When the band of the wag of NH2 bonded to Hf (mixed with the torsion of NH2 bonded to Hf; the higher in wavenumber of 2 such; one mode per cell) at the reacting site after the step N-Hf(NH2)(NMe2)2* + NH3 → N-Hf(NH2)2(NMe2)* + HNMe2 (earlier: Hf(NMe2)4 binds at N-H and loses NMe2 as HNMe2, then NH3 replaces the grafted group's NMe2 with NH2, releasing HNMe2) on β-Si3N4(0001) with 6.0 NH2/nm² and 6.0 NH/nm² (cell area 1.5 nm²) is calculated with rev-vdW-DF2 (remark: such values missed their lab check in r2SCAN+rVV10; the product may have lower forms), the harmonic frequency is 406 cm⁻¹.
When an O atom (bonded to 1 Ga and 2 Zn at 1.80 to 1.95 Å) (the 3rd highest in coupling of 3 such) in amorphous oxide of Ga and Zn in the atomic ratio 1:1 (no defects, quench #6) is calculated with r2SCAN with semicore states (remark: such values missed their lab check; a learned potential made the glass), the ¹⁷O QCC (C_Q) is 4.19 MHz.
We ran HSE on Hf on Al's site next to Zn on Al's site in α-Al2O3 (R-3c) (charge -1, spin 1/2, about C1 symmetry, nucleus: Hf with 6 O at 1.96 to 2.20 Å, part of the defect and with the most spin) (remark: hardly checked against measurements for such a metal; the orbital term is left out, and may be large; the isotropic part lacks core polarization) and found that its hafnium-177 hyperfine interaction tensor eigenvalue closest to zero is -66.7 MHz, its ¹⁷⁷Hf A-tensor eigenvalue of intermediate magnitude is -73.1 MHz and its ¹⁷⁷Hf principal hyperfine coupling constant (largest in magnitude) is -129 MHz.
We ran r2SCAN ΔSCF on r2SCAN+rVV10 geometries on an O atom (bonded to H and O, and to Zr of the surface; donating an H bond to O) of intact adsorbed H2O2 on hydroxylated monoclinic ZrO2(-111), with 4.5 bridging OH per nm² (coverage 0.75 per nm²) (remark: its lab check passed, but had no case like this; at best metastable, as a reacted form is lower; a bond of the surface opens; less sure, as electrons probably drifted into a level that the hole pulls down) and found that its EB(O 1s) (adsorbate-free surface E_vac = 0, calibrated to one experimental line) is 538.00 eV, its O 1s relative binding energy (substrate line set to zero) is 3.34 eV and its final-state contribution to the O 1s core-level shift relative to the substrate peak is 1.24 eV.
When gaseous BMe2(NHtBu) (name: (tert-butylamino)dimethylborane) is calculated with CCSD(T)//ωB97X-D3(BJ) (remark: not checked against measurements), the AIE is 8.71 eV.
We ran r2SCAN-D4/SMD//B3LYP-D4 on the aqueous oxidation of the Ga-P bond of Ga(OH)2(H2O)-PH2 (a cluster model of GaP) by Cl2 (3 further explicit waters, etchant at 1 mol/L, multistep oxidation) (remark: this method missed its lab check; in ωB97M-V/SMD it lies below a neighboring minimum, so is no barrier from that side; includes the metal's uptake of water; the metal may hold too few waters) and found that its G(TS2) − G(separated reactants) for the Ga–P bond-breaking step at 25 °C is -223.2 kJ mol⁻¹.
We ran optB88-vdW//rev-vdW-DF2 on atomic O adsorbed on Rh(211) precovered with 5.6 Cl per nm² (1.07 nm² cell) (remark: the same calculation in rev-vdW-DF2 missed its lab check on clean surfaces) and found that its formation energy relative to H2O(g) and H2(g) is 0.96 eV and its ΔE_ads relative to the clean surface (positive = weaker adsorption) is 0.93 eV.
We ran RPBE on an isolated Zn adatom on Pd(100) (remark: the same calculation in r2SCAN+rVV10 missed its lab check on barriers; the slab's magnetism may be an artefact) and found that its Ed (hopping, easiest direction) is 0.611 eV and its exchange diffusion barrier with a surface atom is 0.762 eV.
We ran r²SCAN on Cd on Ga's site next to Sn on Ga's site in wurtzite GaN (P63mc) (charge 0) (remark: such values missed their lab check) and found that its initial-state chemical shift of the nitrogen 1s binding energy for one atom 1.3 Å from the centre of the defect, referenced to the perfect lattice is -0.13 eV, its initial-state chemical shift of the nitrogen 1s binding energy for one atom 2.2 Å from the centre of the defect, referenced to the perfect lattice is 0.50 eV, its N 1s binding-energy shift from the defect-free crystal in the initial-state approximation (average of 2 atoms 2.7 Å from the defect center) is -0.59 eV, its N 1s binding-energy shift from the defect-free crystal in the initial-state approximation (average of 2 atoms 3.2 Å from the defect center) is 0.44 eV, its initial-state chemical shift of the nitrogen 1s binding energy for one atom 3.6 Å from the centre of the defect, referenced to the perfect lattice is -0.62 eV and its initial-state chemical shift of the nitrogen 1s binding energy for one atom 4.6 Å from the centre of the defect, referenced to the perfect lattice is 0.25 eV.
When the reaction Si2H6(g) + H* → Si2H5* + H2(g) (exchange with a surface group; the molecule's Si atom gives one of its own H atoms to the leaving group, and takes the surface's) at a surface Sn atom next to Ge on H-covered Ge(001)-2×1 (2.56 nm² cell) is calculated with transition-state theory on ωB97M-V//r2SCAN+rVV10 with a CCSD(T) cluster correction (remark: not checked against measurements), the log10 of the reaction rate per free site in s⁻¹ from the gas at 1 Torr and 300 °C is -13.5, the log10 of the reaction rate per free site in s⁻¹ from the gas at 1 Torr and 400 °C is -10.9, the log10 of the reaction rate per free site in s⁻¹ from the gas at 1 Torr and 500 °C is -9.0, the log10 of the surface reaction rate constant in s⁻¹, starting from the adsorbed state, at 300 °C is -6.4, the log10 of the surface reaction rate constant in s⁻¹, starting from the adsorbed state, at 400 °C is -3.4 and the log10 of the surface reaction rate constant in s⁻¹, starting from the adsorbed state, at 500 °C is -1.1.
We ran TASK on r2SCAN geometries on AlSb:Te (F-43m, [Te] = 1.1×10²¹ cm⁻³, 6.25% of the Sb sublattice) (periodic doping, neutral charge state, lattice vectors held at pristine r2SCAN+rVV10 values, SOC off) (remark: the same calculation in HSE06 missed its lab check) and found that its Drude effective mass of the dopant-free host with as many conduction electrons, modelled with rigid bands is 0.425 m₀ and its ħω_p (unscreened, undoped host in the RBA, equal electron density) is 1.86 eV.
When an O atom (bonded to 1 H at 0.98 Å, 1 Ga at 1.85 Å and 1 Zn at 2.00 Å; bonded to the added H; 1.6 Å into the amorphous InGa3Zn2O8 from the interface) at a Ga vacancy with added H (charge 0; 1.5 Å into the amorphous InGa3Zn2O8 from the interface) in a stack of amorphous Al2O3 on amorphous InGa3Zn2O8 is calculated with r2SCAN ΔSCF on HSE06 geometries (remark: atoms' shifts narrowly missed their lab check; one small model of the interface; includes a wider rearrangement of the stack; atoms move off their sites), the defect-induced shift in the O 1s binding energy of the same atom is 1.18 eV.
When polar orthorhombic (Pca21) Hf0.75Zr0.25O2 with Sc on 12.5% of the cation sites and compensating vacancies on 3.12% of the O sites (stress-free, one quasi-random Hf21Zr7Sc4O62 cell, uniform polarization reversal with the polar and spacer layers swapping roles) is calculated with r2SCAN+rVV10 (remark: this method missed its lab check; real films switch at far lower fields), the intrinsic Ec from the steepest slope of the path (forward) is 7.5 MV/cm and the backward-switching intrinsic Ec, from the steepest gradient of the energy–polarization path is 5.7 MV/cm.
When the ligand transfer F* + B(NMe2)3 → NMe2* + BF(NMe2)2, which hands NMe2 to a top Ga atom (originally bonded to 3 F and 2 O) on fluorinated β-Ga2O3(010), with 11.6 F per nm² (1.37 nm² cell) is calculated with rev-vdW-DF2//r2SCAN+rVV10 (remark: r2SCAN+rVV10 missed its lab check on barriers; a lower path may exist; the surface is metastable, as it has a lower form), the activation energy Ea, referenced to the adsorbed state is 0.86 eV, the transition-state energy vs. reactants at infinite separation is -0.19 eV and the Ea,rev (from the adsorbed products) is 1.43 eV.
We ran r²SCAN on an O atom (bonded to 3 Ga; 2.88 Å from the defect) at interstitial H (charge +1; as a hydroxyl; nearest metals Ga at 2.3 Å, Ga at 2.4 Å, Ga at 2.5 Å, Ga at 2.6 Å and Ga at 3.4 Å) in amorphous oxide of Ga and Zn in the atomic ratio 5:1 (remark: not checked against measurements; a learned potential made the glass; includes a lasting rearrangement of the glass; without the cell's charged background, about 0.2 eV higher per unit of positive charge; with the core hole its sign may differ) and found that its initial-state O 1s core-level binding energy shift relative to the O average in the defect-free film is 0.22 eV and its initial-state contribution to the O 1s binding energy shift, referenced to the same atom with no defect present is -0.03 eV.
We ran r²SCAN on anatase TiO2 (I41/amd) with W on 3.12% of the Ti sites (9.1×10²⁰ cm⁻³) (periodic array of neutral dopants, at the undoped r2SCAN lattice, no spin-orbit coupling) (remark: the same calculation in HSE06 missed its lab check) and found that its Drude effective mass in the c direction of the dopant-free host with the same number of electrons in rigid bands is 13.7 m₀ and its optical effective mass perpendicular to the c axis (undoped host, rigid bands, same electron concentration) is 0.760 m₀.
When an O atom (neighbours Zn at 1.89 Å (which has 4 O), Zn at 1.89 Å (4 O), In at 2.02 Å (5 O)) in amorphous In-Ga-Zn-O (In:Ga:Zn = 1:3:6) (no defects, quench #7) is calculated with r²SCAN (remark: not checked against measurements; a learned potential made the glass), the initial-state O 1s core-level binding energy shift relative to the O average in the defect-free film is -0.66 eV.
We ran r2SCAN molecular dynamics on one impact of a neutral 50 eV Ar atom on H-terminated Si(111) with 7.8 H per nm² replaced by Cl (θi = 0°, b = 1.72 Å from Cl at +2.1 Å and 1.72 Å from Si at 0 Å relative to the top, T_slab = 0 K, depth positive below the host's top atom and negative above) (remark: the slab is thin for this impact; one trajectory, not a mean) and found that its instantaneous depth of the bombarding particle 27.2 fs into the trajectory is -1.46 Å, its instantaneous depth of the bombarding particle 31.9 fs into the trajectory is -0.83 Å, its instantaneous depth of the bombarding particle 61.5 fs into the trajectory is 2.70 Å, its instantaneous depth of the bombarding particle 161.5 fs into the trajectory is 5.17 Å, its instantaneous depth of the bombarding particle 368.5 fs into the trajectory is 3.01 Å and its instantaneous depth of the bombarding particle 614.5 fs into the trajectory is 3.82 Å.
When the reaction C(CH3)3* → H* + CH2C(CH3)2(g) (β-hydride elimination; the group's β H atom goes to the In atom that bore the alkyl) at two bonded surface atoms (In-C(CH3)3 and bare Sb) on otherwise adsorbate-free InSb(110) surface (1.80 nm² surface cell) is calculated with HSE06-D3(BJ)//r2SCAN+rVV10 (remark: not checked against measurements; its electronic state is in doubt), the ΔE_rxn (separated products) is 1.53 eV.
We ran PBEsol with a finer k-mesh on r2SCAN+rVV10 geometries on a short-circuited Ru(0001)/Hf0.5Zr0.5O2(111)/Ru(0001) capacitor with a polar Pca2_1 film (6 cation planes thick, ordered alloy, hcp Ru strained to fit the film, abrupt single-domain model, polarization counted from cubic fluorite, with Zn in place of all the outermost cations and 1 O removed for each outermost cation at its top interface) (remark: not checked against measurements) and found that its energy per unit area for upward polarization relative to downward is -0.37 J/m^2.
We ran r²SCAN on Y diffusion via vacancies in ditantalum nitride (Ta2N) (P-31m) (on the Ta sublattice, in a pair with one Ta vacancy) (remark: not checked against measurements) and found that its solute–vacancy binding energy (positive = attractive) is 0.08 eV.
When diffusion of the pair of substitutional S and a vacancy on Al sites along the coincidence interface of Al3Sc(111) with N-terminated wurtzite AlN(000-1) (domain-matched at 4:13 surface unit cells, 13.9° twist, AlN carrying strains of 3.2% and 3.2%) is calculated with r²SCAN (remark: this method missed its lab check; an idealized interface), the energy barrier to migration along [10-1] is 2.16 eV, the energy barrier to migration along [-12-1] is 2.16 eV, the migration barrier along the easiest direction, referenced to bulk is 0.76 eV and the migration barrier in the easiest direction minus the bulk's, plus the segregation energy is -1.78 eV.
When the reaction Si2H6* → 2 SiH3* on Ni/Si-terminated NiSi(111) precovered with 2.6 PF3 per nm² (1.16 nm² cell) is calculated with RPBE//rev-vdW-DF2 (remark: the surface itself rearranges; the layer rearranges into a higher form than its reference, and a lower one may exist), the ETS − E(separately adsorbed products) is 2.29 eV.
We ran LDA on r2SCAN+rVV10 geometries on an unsupported (-111) nanosheet comprising 8 cationic layers of m-Hf0.5Zr0.5O2 (P21/c) (ordering: alternating Hf/Zr planes, surface substitution: O → 2 F, substitutions per face per cell: 4, cell area: 44 Å²) (remark: not checked against measurements) and found that its unsigned vacuum potential jump ΔV_vac between opposite faces is 0.00 eV.